DFT results

r²SCAN+rVV10 predicts that scheelite LiLuF4 has a magnetic moment of 0.0 μB per atom.